Crystal & Space group & System & Method & Result & measured \\
\hline
orthorhombic La2Ni2Cd & Cmmm & - & r2SCAN+rVV10 & density 7.47 g cm⁻³; formation energy ΔEcp relative to the most competing phases -6 meV per atom; atomization energy per atom 4.25 eV per atom; total density of states (TDOS) at EF 0.73 per eV per atom & - \\
monoclinic Ni2Co3O8 (20-1) & C2/m & - & r²SCAN & work function φ 5.1 eV & - \\
Ba2Sc2O5 & Pbam & start: r²SCAN & G0W0 from r2SCAN & minimum direct G0W0 band gap (r2SCAN starting point) 4.72 eV; G₀W₀/r²SCAN gap difference Eg(direct) − Eg(fundamental) 0.13 eV & - \\
cubic Sr6BiO8 & Fm-3m & - & r²SCAN & density 5.33 g cm⁻³; formation energy ΔEcp relative to the most competing phases 34 meV per atom; atomization energy per atom 5.01 eV per atom; total density of states (TDOS) at EF 0.20 per eV per atom & - \\
LiNbO3 & R3 & no spin & r²SCAN & enthalpy of formation -2.8 eV per atom & LiNbO3 (hexagonal, R3c): formation enthalpy -1365.2 kJ/mol, or -2.8299 eV/atom (298 K) \\
orthorhombic CsTbCdTe3 (010) & Cmcm & - & band alignment (HSE06, as a correction to r2SCAN+rVV10) & CBM energy above the H⁺/H₂ level at pH 7 (HSE06) 3.13 eV; depth of the valence band edge below the water oxidation level at pH 7 with the HSE06 hybrid functional -2.18 eV; lower of the HER and OER driving forces at pH 7 for the most stable facet (HSE06) -2.18 eV & - \\
orthorhombic Sr2Au3Bi & Fmmm & - & r²SCAN & bulk modulus 51 GPa & - \\
orthorhombic CaAl2Se4 & Cccm & - & an estimate of Ce³⁺'s light (r2SCAN+U ΔSCF and a learned potential's force constants, scaled to measurement) & estimated Eem (Ce³⁺, 5d→4f) 2.95 eV & - \\
rhombohedral Mn6SbO12 & R-3 & - & r²SCAN & volume 10 Å³/atom & - \\
orthorhombic BaMgF4 (barium magnesium fluoride) & Cmcm & - & r2SCAN+rVV10 & bulk modulus 64 GPa & BaMgF4 (orthorhombic, Cmc21): bulk modulus 60.65 GPa (293 K, adiabatic, Hill average of single-crystal constants, ultrasonic pulse) \\
monoclinic Hf6C5O & C2/m & - & r²SCAN & volume 12 Å³/atom & - \\
tetragonal Sr3MnRuO7 & I4mm & - & r²SCAN & bulk modulus 152 GPa & - \\
MgTiN2 & I-42d & neutral N vacancy, N-rich & r²SCAN & E_f 4.3 eV & - \\
orthorhombic Mg2CdSeS2 & Cmc21 & Au_Mg & r2SCAN+rVV10, against HSE06's band edges & donor CTL below the CB minimum 2.85 eV; acceptor ionisation energy (EA − EV) 1.44 eV; depth of the defect's deepest level from the nearer band edge 1.44 eV & - \\
orthorhombic NaInCl4 (sodium tetrachloroindate) & Pbcn & - & r2SCAN+rVV10 & bulk modulus 24 GPa & - \\
monoclinic TiSeCl & P21/m & - & HSE06+D3 & largest atomic magnetic moment 0.78 μ_B; μ_0M_s 0.00 T; FM stabilisation energy against the most favourable competing order -13 meV per magnetic atom & - \\
Cu2BeGeSe4 & I-42m & - & HSE & theoretical smallest direct gap 0.78 eV; bandgap calculated with spin–orbit coupling (SOC) 0.63 eV & - \\
cubic ScZr3O & Pm-3m & B_i & r²SCAN & B–host binding energy for a single guest atom 0.71 eV; volume occupied by a single inserted B atom 10.8 Å³; B-induced change in net cell magnetic moment (one atom added) 0.00 μ_B & - \\
orthorhombic Ca2SnO4 (calcium orthostannate) & Pbam & (111) surface plane & HSE06, as a correction to r2SCAN+rVV10 & IP_HSE06 6.19 eV; EA (HSE06) 1.66 eV & - \\
tetragonal ordered CdSn0.5Si0.5P2 & I-4 & Ge_P & r2SCAN, against HSE06's band edges & donor CTL below the CB minimum 1.74 eV; depth of the defect's deepest level from the nearer band edge 0.81 eV; ionisation energy of the Ge acceptor (EA − E_VBM) 0.81 eV & - \\
α-LiAlO2 & R-3m & - & r2SCAN+rVV10 & density 3.45 g cm⁻³; formation energy ΔEcp relative to the most competing phases -89 meV per atom; atomization energy per atom 5.78 eV per atom & density 3.41 g/cm³ (α) \\
rhombohedral CdAl4As4S & R3m & - & HSE & theoretical smallest direct gap 2.38 eV; bandgap calculated with spin–orbit coupling (SOC) 2.16 eV & - \\
orthorhombic La2SnO5 & Pnma & - & HSE & theoretical smallest direct gap 4.63 eV; bandgap calculated with spin–orbit coupling (SOC) 4.56 eV & - \\
Mo2Ni6P3 & Pmmn & (001) surface, no spin & r²SCAN & work function φ 4.7 eV & - \\